Calculated properties

crystal  space group  case  method  remark  result
Cd4Zn4Se7Te  P3m1  In substituting for Cd (site 3 of 4), 1 in 12  vdW-DF2  doubtful: it includes the strain energy of another functional's geometry  substitutional energy 0.6 eV
Sc2Ti2Sn2N(001)  I4/mmm  slab thickness = 22.1 Å  r2SCAN  -  surface energy γ 0.7 J/m2
ordered Cd0.5Zn0.5O(010)  Cmc2_1  slab thickness = 6.3 Å  r²SCAN+SOC  doubtful: it includes the strain energy of another functional's geometry  surface energy γ 1.2 J/m2
ScAgZn2  F-43m  neutral Sc vacancy, 32-atom cell  r2SCAN  -  average outward breathing displacement of the defect's nearest neighbours -0.428 Å; largest atomic shift in the host crystal 0.859 Å